DFT results

r2SCAN gives Mo2Ta (space group I4/mmm, No. 139) a bulk elastic modulus of 253 GPa.
r2SCAN predicts that hollandite-type Ti3AlKO8 (space group Cm, No. 8) has a bulk elastic modulus of 150 GPa.
r2SCAN gives AlNi3O6 (space group P2_1/m, No. 11) a bulk elastic modulus of 144 GPa.
r2SCAN predicts that ZrMo3B2C2 (space group Amm2) has a bulk elastic modulus of 290 GPa.